Simulation summary

When the reaction OH* + Hacac → acac* + H2O (Hacac = acetylacetone (enol)) on a-SiO$_2$ with an OH site density of 4.1 sites/nm² (1.45 nm² cell, gas at 10 Pa) is calculated with transition-state theory on optB88-vdW//r²SCAN+rVV10 (remark: r2SCAN+rVV10 missed its lab check on sticking probabilities; a higher saddle may lie on the way; one patch of a glass that a learned potential made; the slab has a lower form), the Arrhenius activation energy of the reaction from the adsorbed state (250 °C) is 1.48 eV, the log10 of the rate constant of the reaction from the adsorbed state in s⁻¹ (250 °C) is -2.5, the log10 of the reverse rate constant in s⁻¹ (250 °C) is 9.6 and the log10 of the reaction probability per collision (250 °C) is -8.8.
We ran r²SCAN+rVV10 on CF2 adsorbed on bare Al(111) (coverage 0.91 per nm², intact) (remark: this method missed its lab check; at best metastable, as a reacted form is lower in r2SCAN+rVV10) and found that its adsorption energy (negative if bound) is -1.68 eV.
We ran RPBE-D3//r²SCAN+rVV10 on BF$_3$ adsorbed on the clean MgO(100) surface (coverage 0.71 per nm², intact) (remark: not checked against measurements) and found that its adsorption energy (negative if bound) is -1.80 eV.
We ran RPBE on diffusion of the Al vacancy along the Σ5 (210)[001] symmetric tilt grain boundary in L12 Al3Sc (remark: not checked against measurements) and found that its segregation energy from the same defect in bulk Al3Sc (negative if bound) is -0.74 eV.
When CHCHCHCCHCH* dissociation into CHCHCCH* and C$_2$H$_2$* on Ru(10$\bar{1}$1) is calculated with rev-vdW-DF2 (remark: this method missed its lab check), the activation barrier from the adsorbed reactant is 0.69 eV.
When an O atom (bonded to 3 Zn; to 1 Ga and 3 Zn without the defect; 3.35 Å from the defect) at interstitial H (charge +1; as a hydroxyl; nearest metals Ga at 2.3 Å, Zn at 2.4 Å, Ga at 3.3 Å, Zn at 3.3 Å and Zn at 3.4 Å) in amorphous indium gallium zinc oxide with an atomic ratio of In:Ga:Zn = 1:3:2 is calculated with LAK on r²SCAN geometries (remark: such values missed their lab check; a learned potential made the glass), the quadrupole coupling C_Q of ¹⁷O is 4.49 MHz.
We ran ωB97M-V/C-PCM//B3LYP-D4 on the aqueous cleavage of the Si-O bond of SiH2(SiH3)-OH (a cluster model of silicon) by H3PO4 (3 further explicit waters, etchant at 1 mol/L, associative path) (remark: this method missed its lab check; a structure keeps a stray imaginary mode) and found that its Gibbs energy of the intermediate relative to the separated reactants (adduct, 25 °C) is 21.5 kJ/mol.
We ran ωB97M-V/SMD//B3LYP-D4 on the aqueous cleavage of the Si-O bond of Si(CH3)3-OSi(OH)3 (a cluster model of a silylated oxide or low-k film) by water (helped by NH3) (3 further explicit waters, etchant at 1 mol/L, an alternative to the lowest path found, associative path) (remark: this method missed its lab check) and found that its Gibbs energy barrier at 25 °C (largest rise from the reactants or any minimum reached first) is 97.5 kJ/mol.
We ran rev-vdW-DF2//r²SCAN+rVV10 on the reaction MoCl5 → MoCl4* + Cl* (dissociative adsorption) on clean copper (110) surface (1.08 nm² cell) (remark: not checked against measurements) and found that its adsorption energy before reaction (negative if bound) is -3.83 eV, its reaction energy (from the separated reactants to the product) is -4.22 eV and its reaction energy (from the separated reactants to the product, at the best site found) is -4.46 eV.
We ran RPBE//rev-vdW-DF2 on the reaction AlH(EtCp)* → AlH* + (EtCp)* on Al-terminated RuAl(100) (remark: DFT didn't follow the whole path) and found that its activation barrier from the adsorbed reactant is 0.54 eV.
We ran HSE06-D3(BJ)//r²SCAN+rVV10 on the reaction SiH3CH3(g) → SiH2CH3* + H* (dissociative adsorption) at two neighbouring rebonded atoms at a step's foot (bare Ge and bare Ge) on otherwise H-passivated Si(001)-2×1 surface with rebonded SB steps (4.73 nm² cell) (remark: not checked against measurements) and found that its adsorption energy before reaction (negative if bound) is -0.60 eV and its reaction energy (from the separated reactants to the product) is -2.19 eV.
When the gas-phase ion-pair process e⁻ + MoF$_4$(OH) → MoF$_4$⁺ + OH⁻ + e⁻ is calculated with CCSD(T)//ωB97X-D3(BJ) (remark: not checked against measurements; some of this molecule's thresholds have a large triples correction), the thermochemical threshold energy at 0 K is 11.16 eV.
We ran optB88-vdW//r²SCAN+rVV10 on the reaction O-H* + MoCl5 → O-MoCl4* + HCl at a full inhibitor layer of pivalic acid (bound by tBuCOOH + OH* → C5H9O2* + H2O; 3.6 per nm²), less one molecule per cell, on a-Al$_2$O$_3$ with an OH site density of 7.2 sites/nm² (1.11 nm² cell) (remark: not checked against measurements; one patch of a glass that a learned potential made; the slab has a lower form) and found that its reaction energy (from the separated reactants to the separated products) is 0.06 eV.
We ran r²SCAN+rVV10 on the reaction AcOH → OAc* + H* (by O-H scission, opening one of the surface's Si-Si bonds; AcOH = acetic acid) on H-terminated Si(100)-(2×1), one H per surface dimer atom (1.18 nm² cell) and found that its H-Si distance at the transition state (a bond that the reaction forms) is 2.28 Å, its O-Si distance at the transition state (a bond that the reaction forms) is 1.86 Å, its O-H distance at the transition state (a bond that the reaction breaks) is 1.02 Å, its Si-Si distance at the transition state (a bond that the reaction breaks) is 3.12 Å and its lower bound on the transition state's imaginary frequency is 135 cm-1.
We ran ωB97M-V/C-PCM//B3LYP-D4 on the aqueous Si-N bond-breaking etch reaction between two HF molecules and the Si(NHSiH$_3$)$_2$(OH)-NHSiH$_3$ cluster model of SiN_x (3 further explicit waters, etchant at 1 mol/L, its parts already together, associative path) (remark: this method missed its lab check) and found that its Gibbs energy of the reactant complex relative to the separated reactants (25 °C) is 23.1 kJ/mol, its Gibbs energy of the first transition state relative to the separated reactants (Si-F forms and H transfer, 25 °C) is 41.6 kJ/mol, its Gibbs energy of the intermediate relative to the separated reactants (adduct, 25 °C) is 8.0 kJ/mol, its Gibbs energy of the second transition state relative to the separated reactants (Si-N breaks, 25 °C) is 4.9 kJ/mol and its Gibbs energy of the product complex relative to the separated reactants (25 °C) is -45.6 kJ/mol.
When a shorted capacitor of tetragonal (P4mm) PbZr0.5Ti0.5O3 (001) between Ag(001) electrodes (17 cation planes thick, ending in (Zr,Ti)O2, ordered alloy, fcc Ag strained to fit the film, abrupt single-domain model) is calculated with PBEsol with a finer k-mesh on r²SCAN+rVV10 geometries (remark: the same calculation in HSE06 missed its lab check; sensitive to the k-mesh; a band edge is near the Fermi level in r2SCAN+rVV10, so carriers may spill into the film), the electron barrier (interface that the polarization points away from) is 1.48 eV, the electron barrier (interface that the polarization points toward) is 0.04 eV, the hole barrier (interface that the polarization points away from) is 0.93 eV and the hole barrier (interface that the polarization points toward) is 2.38 eV.
We ran DD-PBE0 on r²SCAN+rVV10 geometries on TiO$_2$ (rutile) ((111) film strained 50% of the way to the lattice of MoO2, space group C2/c) (remark: not checked against measurements) and found that its calculated band gap is 3.17 eV.
When a Zn atom (bonded to 4 O at 1.86 to 2.12 Å) in amorphous indium gallium zinc oxide with an atomic ratio of In:Ga:Zn = 1:1:4 (defect-free, quenched sample 2) is calculated with r²SCAN with semicore states (remark: such values missed their lab check; a learned potential made the glass), the quadrupole coupling C_Q of ⁶⁷Zn is 35.2 MHz.
We ran r²SCAN-D4//ωB97X-D3(BJ) on gaseous MoF2(NH2) (name: amidodifluoromolybdenum) (remark: not checked against measurements) and found that its vertical ionization energy is 8.63 eV, its adiabatic ionization energy is 8.21 eV and its vertical electron affinity is 0.59 eV.
When an O atom (bonded to 1 In and 2 Ga; 2.83 Å from the defect) at an O vacancy holding one H (charge +1; as H on metal; the missing O was bonded to 3 Ga; nearest metals Ga at 1.8 Å, Ga at 2.2 Å, Ga at 2.3 Å, Ga at 2.8 Å and Ga at 3.4 Å) in amorphous InGaO_x (In/Ga = 1/5) is calculated with LAK on r²SCAN geometries (remark: such values missed their lab check; a learned potential made the glass; the sign means little, as η is near 1), the quadrupole coupling C_Q of ¹⁷O is 5.19 MHz.
When an O atom (bonded to 1 In and 2 Zn; to 1 In and 3 Zn without the defect; 3.26 Å from the defect) at interstitial H (charge +1; as a hydroxyl; nearest metals In at 2.4 Å, In at 2.7 Å, Zn at 2.8 Å, Ga at 2.8 Å and In at 2.9 Å) in InGaZnO$_4$ in the amorphous phase is calculated with r2SCAN (remark: such values missed their lab check; a learned potential made the glass), the quadrupole coupling C_Q of ¹⁷O is 4.65 MHz and the field-gradient asymmetry η is 0.31.
When a Si dangling bond (backed by two Si and one Ge, a centre of the Pb family) near the interface of SiO2 on Si0.75Ge0.25(001) strained to Si (0.9 Å into the Si0.75Ge0.25 from interface 1, total charge 0, reaction: Si• + H2 → Si-H + H) is calculated with r²SCAN + transition-state theory with a kT/h prefactor (remark: one path at one site in one model; the released atom ends up bonded, not free; the same calculation in HSE06 missed its lab check), the log10 of the zero-point-corrected forward rate per second (at 125 °C) is 0.3 and the log10 of the zero-point-corrected forward rate per second (at 400 °C) is 5.7.
We ran transition-state theory on optB88-vdW//r²SCAN+rVV10 (no better than guessing on published processes) on the initial uptake of (2,4-dimethylpentadienyl)(ethylcyclopentadienyl)ruthenium after the inhibitor (dimethylamino)trimethylsilane (100 Pa; a layer with a one-molecule gap in each cell wherever it stays) on clean TiN(100) vs. a-SiO$_2$ with 4.1 OH/nm² (precursor at 10 Pa) (remark: r2SCAN+rVV10 missed its lab check on sticking probabilities; first steps on ideal surfaces, not a film's selectivity; one patch of a glass that a learned potential made; the slab has a lower form; this approach missed its lab check on selectivity; uptake on SiO2 is rough; uptake on TiN(100) may be too high) and found that its log10 of the uptake rate on TiN(100) over that on SiO2 (150 °C) is 9.8.
We ran RPBE on the Σ11 (995)/(-3 -3 13)[1-10] asymmetric tilt grain boundary in fcc Rh (remark: not checked against measurements; a lower structure may exist; the work of separation may be too high; may not be converged; may depend on the cell's size) and found that its work of separation is 3.28 J/m².